Calculated properties

GW (G0W0 from PBEsol) gives cubic Na2S a calculated energy band gap of 4.2 eV.